formula, symmetry, experimental value, method, result
BiCaKI6, P312, -, vdW-DF-cx, density 4.53 g/cm³; energy above competing phases 89 meV/atom
CaAgSb, Pnma, -, PBE, density 5.89 g/cm³; energy above competing phases 8 meV/atom; cohesive energy 3.08 eV/atom; states at Fermi level 0.015 per eV per atom
BaLa2S4, I-42d, "BaLa2S4 (Th3P4 type, I-43d): density = 5.09 g/cm³ (X-ray density)", r²SCAN, density 5.01 g/cm³; energy above competing phases 21 meV/atom; cohesive energy 5.59 eV/atom
Zr2CoNaF11, C2/m, -, r2SCAN+U, density 3.67 g/cm³; energy above competing phases 6 meV/atom
Co3Mn3B2, Amm2, -, r²SCAN, density 7.46 g/cm³; cohesive energy 4.81 eV/atom; states at Fermi level 0.36 per eV per atom
manganese diphosphide (MnP2), Pnnm, -, PBE, density 4.84 g/cm³; energy above competing phases 38 meV/atom; cohesive energy 4.08 eV/atom; states at Fermi level 0.43 per eV per atom
V3NbO4, P2, -, r2SCAN+U, density 6.26 g/cm³; energy above competing phases 214 meV/atom
MnTlKCl6, I-4, -, r2SCAN+U, density 3.36 g/cm³